First-principles data

Task: estimate the DFT-r2SCAN result for Ga2MoO6 (P42/mnm).
Answer: bulk modulus K 220 GPa

Task: estimate the DFT-r2SCAN result for monoclinic Ta2TeS3 (P2_1/m).
Answer: γ (most stable face and termination) 0.05 J/m2 and Φ (lowest-energy face, lowest-energy termination) 4.79 eV

Task: estimate the DFT-r2SCAN result for tetragonal Zr12Sn3VO32 (I-42m).
Answer: calculated density 6.24 g/cc, formation energy ΔEcp relative to the most competing phases 47 meV per atom and E_coh 6.89 eV atom⁻¹

Task: estimate the DFT-r2SCAN result for monoclinic PdIn31S32 (Cm).
Answer: calculated density 5.04 g/cc, formation energy ΔEcp relative to the most competing phases 47 meV per atom and E_coh 3.37 eV atom⁻¹

Task: estimate the DFT-r2SCAN result for LBO (lithium triborate) (Pna2_1).
Answer: elastic shear modulus 49 GPa and tensile modulus 125 GPa

Task: estimate the DFT-HSE06 result for perovskite calcium metaplumbate.
Answer: computed energy gap 1.71 eV

Task: estimate the r2SCAN+rVV10 result for trigonal La4Te2Br3 (P-3m1).
Answer: Φ (lowest-energy face, lowest-energy termination) 3.69 eV

Q: What does HSE06 with spin-orbit coupling give for tetragonal SrBe2As2 (I4/mmm)?
A: The computed energy gap is 1.12 eV.

Task: estimate the DFT-r2SCAN result for ScNi4Au (F-43m).
Answer: E_form -0.38 eV atom⁻¹

Q: What does DFT-PBEsol give for hexagonal Hf4Zr6Ga3Sb3 (P-62m)?
A: The atomic volume is 20.5 Å3/atom.

Task: estimate the r2SCAN+rVV10 result for Ti2C (Fd-3m).
Answer: elastic shear modulus 82 GPa and tensile modulus 208 GPa

Q: What does DFT-PBEsol give for the (1 1 3) surface plane of tetragonal YZrRu2 (P4/mmm)?
A: The vacuum work function is 3.48 eV.